{"compound": "amorphous InGaZnO4", "system": "O atom (bonded to 3 In and 1 Zn; 2.81 Å from the defect) at an O vacancy holding two H (charge 0; as two H on metals; the missing O was bonded to 3 In and 1 Zn; nearest metals In at 1.8 Å, Zn at 2.0 Å, In at 2.2 Å, In at 2.6 Å and Ga at 3.5 Å)", "method": "HSE06 on r2SCAN geometries", "remark": "such values missed their lab check; a learned potential made the glass; includes a lasting rearrangement of the glass; the sign means little, as η is near 1", "¹⁷O quadrupole coupling constant (C_Q) [MHz]": 2.44}